Computed values

According to EAM (force field), Pd2MoTi3 (P-3m1, #164) (under an applied pressure of 16 GPa) has a cell volume per atom of 15.5 Å³/atom.
At the HSE06 level, UCs2Cl6 (P-3m1, #164) shows a maximum atom-resolved spin moment of 2.017 μB.